Relaxed structures from a DFT study of interstitial O near the interface of Al2SiO5 on GaN(0001)

They can include metastable forms and reference structures, such as a clean host or a free molecule. Learned potentials proposed many of the starting structures, and made any amorphous part.

A periodic cell (Al60Ga150H8N150O153Si30), relaxed in HSE06:
551
Lattice="11.037 11.47 0 -11.92 11.47 0 0.5053 -0.5656 23.5528" pbc="T T T"
N 0.987 10.139 0.035
N -8.329 12.385 0.038
N 0.479 1.657 0.067
N 2.703 3.96 0.099
N -3.384 5.548 0.11
N -1.19 7.845 0.072
N -4.245 8.582 0.057
N 7.227 8.607 0.061
N -10.482 10.131 0.055
N -2.107 10.862 0.079
N 9.381 10.87 0.086
N 0.015 13.129 0.063
N 2.242 15.414 0.125
N -3.85 17.021 0.082
N -1.646 19.32 0.08
Ga 3.635 7.543 0.533
Ga 2.816 10.578 0.538
Ga -3.469 12.187 0.495
Ga 8.025 12.196 0.501
Ga -6.533 12.956 0.494
Ga 4.964 12.992 0.477
Ga -4.349 15.2 0.548
Ga 3.203 18.987 0.534
Ga 1.428 5.296 0.639
Ga -1.594 6.002 0.625
Ga -4.784 6.807 0.634
Ga -5.628 9.816 0.566
Ga 5.845 9.841 0.564
Ga -8.656 10.543 0.597
Ga 7.15 15.205 0.555
Ga -7.407 15.984 0.587
Ga 4.054 15.981 0.572
Ga 0.971 16.77 0.637
Ga -2.052 17.479 0.62
Ga -5.229 18.294 0.631
Ga -0.774 2.999 0.66
Ga 0.588 8.329 0.664
Ga -2.55 9.071 0.723
Ga -11.807 11.375 0.724
Ga -0.349 11.378 0.718
Ga -9.668 13.656 0.698
Ga 1.752 13.691 0.745
Ga -1.249 14.47 0.654
Ga 0.139 19.8 0.668
Ga -2.99 20.553 0.732
N -3.88 3.736 2.52
N -7.862 7.555 2.536
N 3.616 7.572 2.53
N -5.63 9.876 2.532
N 5.845 9.889 2.527
N 2.76 10.645 2.511
N -3.452 12.156 2.48
N 8.03 12.16 2.482
N -6.522 12.913 2.478
N 4.954 12.926 2.459
N -4.323 15.21 2.517
N -0.783 2.98 2.602
N 1.432 5.297 2.588
N -1.645 6.04 2.582
N -4.756 6.805 2.595
N 0.566 8.34 2.592
N -2.533 9.097 2.64
N -8.72 10.614 2.56
N -11.824 11.378 2.641
N -0.351 11.38 2.634
N -9.624 13.661 2.621
N -1.236 14.448 2.599
N -7.408 15.971 2.557
N 4.068 15.962 2.554
N 0.982 16.766 2.59
N -2.098 17.51 2.578
N -5.2 18.282 2.587
N 0.117 19.803 2.6
N -2.977 20.572 2.647
N 1.835 13.668 2.654
Ga -2.564 2.468 3.177
Ga 2.754 3.997 3.197
Ga -0.33 4.768 3.222
Ga -3.43 5.525 3.184
Ga -6.533 6.283 3.173
Ga 4.943 6.293 3.171
Ga 1.888 7.066 3.233
Ga -1.202 7.819 3.235
Ga -4.324 8.588 3.208
Ga 7.152 8.597 3.206
Ga -7.398 9.333 3.177
Ga 4.075 9.355 3.161
Ga -10.474 10.114 3.241
Ga 1.009 10.127 3.223
Ga -2.133 10.894 3.225
Ga 9.35 10.899 3.229
Ga -5.207 11.653 3.169
Ga 6.272 11.664 3.164
Ga -8.272 12.39 3.198
Ga 3.204 12.407 3.195
Ga -3.016 13.936 3.176
Ga -6.087 14.697 3.162
Ga 5.392 14.704 3.167
Ga 2.308 15.477 3.206
Ga -0.781 16.238 3.218
Ga -3.878 16.995 3.184
Ga 1.442 18.533 3.236
Ga -1.649 19.287 3.237
Ga 0.532 1.698 3.256
Ga 0.071 13.169 3.268
N -2.553 2.464 5.133
N -3.428 5.524 5.143
N -6.532 6.289 5.135
N 4.945 6.294 5.13
N -7.406 9.349 5.143
N 4.068 9.359 5.128
N -5.2 11.652 5.132
N 6.278 11.658 5.126
N -2.999 13.933 5.133
N -6.087 14.7 5.122
N 5.393 14.701 5.125
N -3.874 16.996 5.142
N 0.54 1.695 5.2
N 2.745 3.989 5.155
N -0.332 4.76 5.165
N 1.871 7.065 5.177
N -1.208 7.832 5.18
N -4.321 8.593 5.16
N 7.154 8.598 5.158
N -10.49 10.122 5.188
N 0.993 10.127 5.173
N -2.114 10.891 5.17
N 9.364 10.893 5.174
N -8.287 12.4 5.157
N 3.193 12.404 5.152
N 0.092 13.165 5.207
N 2.302 15.463 5.163
N -0.778 16.23 5.164
N 1.427 18.534 5.183
N -1.654 19.301 5.183
Ga 0.095 -0.09 5.832
Ga 2.314 2.209 5.81
Ga -0.79 2.977 5.789
Ga -3.879 3.737 5.767
Ga 4.511 4.512 5.768
Ga 1.435 5.273 5.793
Ga -1.659 6.038 5.776
Ga -4.77 6.799 5.766
Ga 6.707 6.803 5.765
Ga -7.835 7.567 5.796
Ga 3.645 7.575 5.789
Ga 0.559 8.347 5.82
Ga -2.555 9.1 5.794
Ga 8.923 9.102 5.795
Ga -5.65 9.866 5.788
Ga 5.826 9.872 5.782
Ga -8.722 10.618 5.819
Ga 2.757 10.624 5.817
Ga -0.347 11.379 5.829
Ga -3.439 12.16 5.793
Ga 8.04 12.162 5.794
Ga -6.527 12.925 5.777
Ga 4.952 12.928 5.78
Ga 1.869 13.682 5.809
Ga -1.238 14.45 5.791
Ga -4.324 15.208 5.765
Ga 4.07 15.981 5.775
Ga 0.989 16.744 5.797
Ga -2.104 17.508 5.777
Ga 0.114 19.813 5.828
N -0.784 2.978 7.739
N -3.879 3.734 7.721
N 4.503 4.514 7.721
N 1.436 5.278 7.74
N -1.649 6.04 7.718
N -4.775 6.798 7.718
N 6.702 6.801 7.716
N -7.835 7.564 7.743
N 3.645 7.57 7.736
N -2.55 9.096 7.747
N 8.927 9.098 7.749
N -5.655 9.87 7.742
N 5.822 9.874 7.738
N -3.426 12.159 7.742
N 8.051 12.16 7.743
N -6.539 12.933 7.725
N 4.94 12.934 7.726
N -1.227 14.449 7.74
N -4.321 15.205 7.718
N 4.061 15.982 7.728
N 0.992 16.746 7.744
N -2.092 17.511 7.72
N 0.086 -0.094 7.796
N 2.305 2.205 7.779
N 0.567 8.362 7.774
N -8.732 10.616 7.785
N 2.746 10.62 7.781
N -0.354 11.375 7.793
N 1.863 13.676 7.779
N 0.124 19.83 7.781
Ga -3.428 5.535 8.305
Ga -5.206 11.667 8.343
Ga 6.273 11.669 8.347
Ga -3.872 17.006 8.304
Ga 0.523 1.698 8.391
Ga -2.544 2.475 8.375
Ga 2.753 4.006 8.386
Ga -0.326 4.761 8.352
Ga -6.535 6.282 8.399
Ga 4.943 6.284 8.394
Ga 1.889 7.062 8.381
Ga -1.205 7.827 8.357
Ga -4.327 8.581 8.358
Ga 7.15 8.584 8.356
Ga -7.41 9.329 8.425
Ga 4.068 9.332 8.424
Ga -2.132 10.87 8.421
Ga 9.345 10.872 8.424
Ga -8.28 12.394 8.407
Ga 3.199 12.396 8.408
Ga 0.08 13.169 8.389
Ga -2.987 13.946 8.373
Ga -6.1 14.72 8.358
Ga 5.38 14.72 8.364
Ga 2.309 15.477 8.39
Ga -0.77 16.232 8.356
Ga 1.445 18.53 8.388
Ga -1.649 19.297 8.361
Ga -10.491 10.139 8.471
Ga 0.99 10.14 8.468
N -3.406 5.546 10.231
N -3.849 17.018 10.23
N -2.531 2.493 10.336
N -0.311 4.756 10.302
N 1.894 7.058 10.313
N -1.171 7.813 10.293
N -4.338 8.569 10.298
N 7.138 8.572 10.296
N -5.211 11.698 10.267
N 6.267 11.7 10.272
N -2.973 13.963 10.333
N -6.107 14.737 10.305
N 5.372 14.737 10.311
N -0.755 16.227 10.306
N 1.45 18.526 10.32
N -1.616 19.285 10.298
N 0.503 1.694 10.355
N 2.739 4.006 10.355
N -6.541 6.259 10.358
N 4.937 6.26 10.353
N -7.411 9.299 10.379
N 4.068 9.303 10.378
N -2.172 10.861 10.399
N 9.304 10.864 10.404
N -8.282 12.388 10.377
N 3.197 12.391 10.377
N 0.061 13.165 10.354
N 2.296 15.477 10.36
N -10.504 10.173 10.486
N 0.977 10.174 10.482
Ga -1.648 6.04 10.843
Ga -2.092 17.511 10.847
Ga 2.287 2.206 10.883
Ga -3.882 3.794 10.856
Ga 1.432 5.304 10.948
Ga -4.761 6.778 10.884
Ga 6.716 6.78 10.881
Ga 0.58 8.324 10.939
Ga -5.637 9.885 10.896
Ga 5.842 9.886 10.898
Ga -6.517 12.94 10.935
Ga 4.961 12.941 10.943
Ga 1.845 13.677 10.884
Ga -4.324 15.265 10.85
Ga 0.136 19.794 10.943
Ga -0.777 3.008 10.971
Ga 4.497 4.508 11.036
Ga -2.57 9.02 10.993
Ga 8.905 9.022 10.996
Ga -0.437 11.41 11.041
Ga 11.039 11.41 11.046
Ga -3.484 12.188 10.959
Ga 7.994 12.19 10.97
Ga -1.221 14.478 10.973
Ga 4.055 15.978 11.042
Ga 0.987 16.773 10.957
Ga -7.845 7.522 11.107
Ga 3.635 7.524 11.102
Ga -8.666 10.594 11.108
Ga 2.813 10.598 11.107
H -2.45 8.66 12.478
H -2.902 20.135 12.483
O -5.476 10.344 12.609
O 6.007 10.338 12.612
O 2.233 2.094 12.745
O -3.909 3.832 12.704
O -1.683 5.671 12.688
O -4.63 6.407 12.67
O 0.955 8.187 12.749
O 1.791 13.561 12.747
O -4.353 15.303 12.698
O -2.13 17.143 12.691
O -5.072 17.885 12.668
O 1.186 5.46 12.847
O -3.579 12.561 12.828
O 7.893 12.566 12.842
O -6.466 13.296 12.795
O 5.01 13.296 12.804
O 0.508 19.654 12.754
O -0.403 0.385 12.9
O -0.368 3.161 12.875
O 4.159 4.166 12.907
O 3.558 7.084 12.88
O -8.188 10.456 12.878
O 3.296 10.485 12.877
O -0.84 11.851 12.893
O -0.816 14.631 12.879
O 3.714 15.632 12.917
O 0.736 16.926 12.858
O 3.112 18.542 12.883
Al -4.811 13.739 13.415
Al 6.662 13.744 13.434
Al 0.615 1.779 13.511
Al -0.334 4.835 13.473
Al -3.28 5.433 13.497
Al 0.17 13.249 13.508
Al -0.787 16.305 13.485
Al -3.728 16.906 13.496
Al -8.055 13.712 13.6
Al 3.42 13.719 13.605
Al 2.152 6.655 13.783
Al 1.706 18.121 13.789
Al -2.421 11.659 13.878
Al 9.056 11.67 13.894
O -3.338 10.095 13.997
O 8.142 10.103 14.008
Si -5.023 10.077 14.091
Si 6.458 10.081 14.097
Si 0.553 8.82 14.18
Si 0.108 20.288 14.184
Al -5.115 7.041 14.274
Al 6.361 7.049 14.272
Si 4.283 4.767 14.436
O -10.142 10.199 14.444
O 1.341 10.201 14.438
Si -8.611 10.802 14.375
Si 2.867 10.814 14.376
Si 3.836 16.24 14.445
O -0.981 8.889 14.473
O -1.426 20.36 14.477
O -3.342 7.039 14.604
O -5.525 8.645 14.613
O 5.954 8.652 14.625
O -8.468 12.371 14.644
O -3.788 18.513 14.607
O 3.007 12.382 14.662
O 5.563 5.606 14.826
Al -2.641 8.639 14.839
Al 8.835 8.641 14.847
O 5.12 17.073 14.833
O -2.71 4.484 14.867
O -3.162 15.958 14.867
O 2.959 5.515 15.09
O 1.153 7.537 15.072
O -4.807 13.869 15.088
O 6.638 13.906 15.108
O -7.822 14.726 15.127
O 3.65 14.731 15.14
O 2.512 16.984 15.099
O 0.709 19.004 15.075
O 0.774 1.699 15.183
O -0.265 5.237 15.246
O -5.435 11.177 15.165
O 6.042 11.186 15.167
O 0.334 13.171 15.18
O -0.729 16.717 15.263
O -2.204 12.221 15.459
O 9.254 12.243 15.474
O -7.921 10.284 15.83
O 3.557 10.289 15.831
Si -1.691 4.756 16.009
Si -2.158 16.227 16.023
Al 0.104 6.753 16.431
O -2.859 9.243 16.407
O 8.615 9.245 16.415
Al -0.333 18.22 16.438
Al 1.075 0.807 16.565
Al -6.305 11.095 16.647
Al 5.172 11.097 16.649
Al 0.62 12.28 16.565
Si -5.248 13.9 16.582
Si 6.213 13.899 16.608
Al -8.298 13.87 16.737
Al 3.168 13.855 16.73
O -1.356 3.37 16.833
O -6.614 12.984 16.836
O 4.85 12.975 16.846
O -1.822 14.83 16.832
O 1.794 3.498 16.93
O -1.754 6.12 16.923
O -10.694 10.565 16.88
O 0.772 10.566 16.868
O 1.323 14.972 16.926
Al 2.791 5.04 16.953
Al -2.436 12.827 17.004
Al 9.042 12.844 17.028
Al 2.338 16.499 16.967
O -2.223 17.574 16.959
O -5.321 15.349 17.232
O -9.223 12.442 17.296
O 2.239 12.438 17.307
O 6.121 15.321 17.311
O 1.474 6.175 17.409
O -0.302 8.145 17.412
Al -8.814 10.628 17.382
Al 2.66 10.63 17.378
O 1.034 17.646 17.418
O -0.75 19.616 17.403
O -4.147 13.071 17.536
O 7.318 13.068 17.549
Al 0.256 3.229 17.662
O 4.006 3.878 17.747
O 3.896 6.598 17.693
O -4.743 6.77 17.729
Al -0.211 14.703 17.662
O 3.462 18.035 17.701
O 6.715 6.762 17.764
Si -3.325 9.693 17.828
Si 8.158 9.699 17.836
O -4.935 10.125 17.774
O 6.544 10.133 17.784
O 3.524 15.308 17.784
O -0.158 1.381 17.864
O -0.615 12.854 17.862
Si 0.405 9.422 17.973
Si -0.031 20.882 17.976
Al -3.022 6.727 18.213
O -9.438 9.038 18.191
O 2.036 9.051 18.188
O -7.259 10.787 18.204
O 4.214 10.788 18.208
O -2.544 11.182 18.23
O 8.937 11.186 18.239
Al -3.48 18.19 18.24
Al 2.416 7.315 18.445
Si -6.133 6.862 18.517
Si 5.317 6.877 18.534
Al 1.992 18.775 18.46
Al -6.367 15.536 18.603
Al 5.05 15.493 18.666
O -3.009 8.434 18.803
O 8.456 8.435 18.812
O -0.118 4.088 19.119
O -0.602 15.555 19.117
O -2.576 5.312 19.231
Al -6.041 10.02 19.208
Al 5.44 10.034 19.209
O -0.207 10.215 19.204
Al -1.163 11.628 19.241
Al 10.327 11.624 19.244
O -0.655 21.671 19.204
O -6.509 8.269 19.251
O 4.956 8.284 19.278
O -3.076 16.763 19.278
O -2.279 2.546 19.383
Al -4.379 13.186 19.402
Al 7.126 13.214 19.429
O -2.746 13.993 19.448
O 4.964 17.031 19.547
Si -1.668 4.078 19.625
O 5.362 5.568 19.561
O -5.722 14.276 19.649
Si -2.138 15.54 19.648
O 5.715 14.233 19.741
O -4.812 11.539 19.998
O 6.677 11.579 20.012
O 2.074 6.965 20.053
O 1.612 18.408 20.057
O -0.765 0.903 20.901
O -1.212 12.369 20.901
O -6.133 9.98 21.066
O 5.366 10 21.056
O 1.442 2.557 21.327
O -1.295 3.801 21.256
O 2.334 4.719 21.32
O -2.089 7.274 21.319
O -10.148 11.079 21.318
O 1.327 11.093 21.312
O -4.246 13.464 21.346
O 7.306 13.54 21.337
O 1.039 14.03 21.311
O -1.767 15.26 21.275
O -2.548 18.785 21.32
O -5.162 7.431 21.37
O 6.342 7.484 21.357
O -8.552 8.986 21.395
O 2.928 9.061 21.369
O -3.463 9.785 21.354
O 8.033 9.84 21.364
O -7.303 14.078 21.426
O 4.306 15.102 21.44
O 1.808 16.208 21.374
O -4.453 4.618 21.48
Al -5.841 5.743 21.502
Al 5.652 5.867 21.519
O 0.325 6.032 21.494
Si 2.398 6.349 21.501
O 4.036 6.678 21.514
Al -6.852 8.379 21.544
Al 4.609 8.425 21.518
O 0.218 8.642 21.451
Si -4.729 10.751 21.479
Si 6.753 10.792 21.481
Al -2.475 13.605 21.532
Si -5.675 14.402 21.518
Si 5.941 14.609 21.514
O -5.237 15.948 21.511
O -0.208 17.494 21.481
Si 1.973 17.829 21.511
O 3.602 18.108 21.514
O -0.216 20.118 21.474
Al -1.983 2.152 21.56
Al 0.488 4.224 21.594
Al 0.023 15.711 21.608
Al -3.581 8.066 21.707
Al 7.913 8.131 21.718
H 2.932 11.712 21.704
Al 0.86 0.976 21.762
Al 3.063 3.201 21.808
Si -9.951 9.57 21.834
Si 1.504 9.566 21.82
Al 0.407 12.478 21.759
Al 2.657 14.731 21.828
Si -0.607 7.303 21.872
Si -1.064 18.79 21.874
O 3.556 12.333 22.14
H -2.974 4.994 22.643
H -1.605 10.212 22.615
H 9.89 10.221 22.622
H -7.88 11.821 22.573
H -3.385 16.471 22.617
N -4.744 11.11 23.247
N 6.733 11.138 23.249
N -1.991 1.931 23.448
N 2.315 6.525 23.379
N -2.458 13.394 23.431
N -5.603 14.155 23.424
N 5.884 14.186 23.37
N 1.867 17.995 23.389
N 0.224 4.167 23.527
N -5.994 5.693 23.542
N 5.469 5.718 23.54
N -6.845 8.724 23.507
N 4.629 8.752 23.484
N 3.63 11.926 23.549
N -0.238 15.636 23.537
